Calculated properties

* glassy Si₂₆.₇Al₁₄.₄O₂₇.₁N₃₁.₈: r²SCAN with HSE06's shift (remark: a learned potential made the glass) theoretical Tauc gap 5.09 eV, refractive index at 633 nm 1.836
* glassy Zn-Al-O (cation ratio Zn:Al = 79:21): r2SCAN (remark: a learned potential made the glass) static dielectric constant 10.9
* amorphous Si53Na25La12Ca10 oxide: r2SCAN (remark: a learned potential made the glass) static dielectric constant 7.96
* glassy Si-Zn-O (cation ratio Si:Zn = 95:5): r²SCAN with HSE06's shift (remark: a learned potential made the glass) theoretical Tauc gap 6.97 eV, refractive index at 633 nm 1.482
* amorphous Hf49Ta23Mg17Al11 oxide: r²SCAN+rVV10 (remark: a learned potential made the glass) density 7.802 g/cm³, Young's modulus 131 GPa, mean coordination of the cations 5.80, mean bond length 2.037 Å, formation energy -3.40 eV/atom
* glassy niobium tantalum zirconium oxide (Nb₀.₅Ta₀.₃₄Zr₀.₁₆O₂.₄₂): r²SCAN+rVV10 (remark: a learned potential made the glass) density 5.688 g/cm³, Young's modulus 88.2 GPa, mean coordination of the cations 5.88, mean bond length 2.003 Å, formation energy -3.02 eV/atom
* glassy hafnium yttrium strontium oxide (Hf₀.₇Y₀.₂₃Sr₀.₀₇O₁.₈₁₅): r2SCAN (remark: a learned potential made the glass) static dielectric constant 19.2
* amorphous Si83N10H7 at 2.191 g/cm³: r2SCAN (remark: a learned potential made the glass) static dielectric constant 14.7
* melt-quenched amorphous Co-Ta-B (16 at.% Ta and 9 at.% B, balance Co): r2SCAN (remark: a learned potential made the glass) density 10.74 g/cm³, mean coordination 12.3, mean bond length 2.528 Å, formation energy 0.0320 eV/atom
* amorphous Zn45Sn25Ga18Hf12 oxide: r²SCAN+rVV10 (remark: a learned potential made the glass) density 6.376 g/cm³, Young's modulus 113 GPa, mean coordination of the cations 5.00, mean bond length 2.016 Å, formation energy -2.02 eV/atom
* glassy aluminum hafnium barium oxide (Al₀.₃₈Hf₀.₃₅Ba₀.₂₇O₁.₅₄): r²SCAN with HSE06's shift (remark: a learned potential made the glass) theoretical Tauc gap 5.54 eV, refractive index at 633 nm 1.841
* glassy As-Te-Ge (31 at.% Te and 29 at.% Ge, balance As): r²SCAN with HSE06's shift (remark: a learned potential made the glass; this method failed a lab check: Tauc gap, between like materials) theoretical Tauc gap 0.523 eV
* glassy Te-Se-Sb-As (37 at.% Se, 17 at.% Sb and 6 at.% As, balance Te): r²SCAN with HSE06's shift (remark: a learned potential made the glass) refractive index at 1550 nm 4.145
* glassy hafnium tantalum aluminum oxide (Hf₀.₄₈Ta₀.₂₇Al₀.₂₅O₂.₀₁): r²SCAN with HSE06's shift (remark: a learned potential made the glass) theoretical Tauc gap 4.84 eV, refractive index at 633 nm 2.059
* amorphous Sn69In22Ga9 oxide: r²SCAN with HSE06's shift (remark: a learned potential made the glass) refractive index at 633 nm 2.091
* amorphous Sn55In22Al13Zn10 oxide: r2SCAN (remark: a learned potential made the glass) static dielectric constant 14.1
* melt-quenched amorphous Fe-Y-Si (21 at.% Y and 18 at.% Si, balance Fe): r2SCAN (remark: a learned potential made the glass) density 5.976 g/cm³, mean coordination 11.8, mean bond length 2.795 Å, formation energy -0.105 eV/atom
* amorphous silicon magnesium oxynitride (Si0.87Mg0.13O0.877N0.662): r2SCAN (remark: a learned potential made the glass) static dielectric constant 6.91
* glassy Se-Ge-Si (26 at.% Ge and 19 at.% Si, balance Se): r²SCAN with HSE06's shift (remark: a learned potential made the glass; this method failed a lab check: Tauc gap, between like materials) theoretical Tauc gap 1.45 eV
* glassy silicon magnesium aluminum oxide (Si₀.₅₅Mg₀.₃₂Al₀.₁₃O₁.₆₁₅): r²SCAN with HSE06's shift (remark: a learned potential made the glass) theoretical Tauc gap 6.04 eV, refractive index at 633 nm 1.564
* glassy tin indium zinc tungsten oxide (Sn₀.₃₈In₀.₃Zn₀.₂₅W₀.₀₇O₁.₆₇): r2SCAN (remark: a learned potential made the glass) static dielectric constant 15.2
* amorphous Al62P25Na13 oxide: r²SCAN+rVV10 (remark: a learned potential made the glass) density 2.711 g/cm³, Young's modulus 81.9 GPa, mean coordination of the cations 4.46, mean bond length 1.841 Å, formation energy -2.92 eV/atom
* glassy S-Sb-Te (40 at.% Sb and 15 at.% Te, balance S): r²SCAN with HSE06's shift (remark: a learned potential made the glass) refractive index at 1550 nm 3.377
* glassy Ge-Se-S (46 at.% Se and 6 at.% S, balance Ge): r2SCAN (remark: a learned potential made the glass) static dielectric constant 19.1